First-principles data

LiBSiO4 [I-4] by HSE06@PBE → computed widest gap near the Fermi level 8.476 eV, computed gap between filled and empty levels 8.476 eV
SrAlSi(11-20) surface [P-6m2], 6.4-Å-thick slab by DFT-PBEsol → surface energy 1.04 J/m²